Calculated properties

According to r2SCAN+rVV10, one He atom in densified SiO2 glass (at the top of the barrier for crossing a ring of 8 Si and 8 O at one periodic cell's bottleneck, centred 1.96 Å from the nearest atom of the undisturbed structure, closest gas–glass contact He–O 2.23 Å) (remark: the glass is a bond-switching model) has a harmonic wavenumber of the guest with the glass held still (highest mode) of 510 cm-1 and a harmonic wavenumber of the guest with the glass held still (2nd highest mode) of 260 cm-1.